When NaSbF6 (R-3, #148) is calculated with LDA (VWN), the calculated smallest valence-to-conduction band gap at the same k-point is 5.203 eV.
When Ge3Si7 (R3m) is calculated with Tersoff (force field), the C44 is 47.82 GPa, the Poisson's ratio (Hill) is 0.251, the Vickers hardness (empirical model) is 8.196 GPa, the isotropic aggregate V_P is 7.014 km s⁻¹, the polycrystalline transverse sound velocity is 4.047 km s⁻¹ and the elastic-constant Debye temperature T_D is 486.7 K.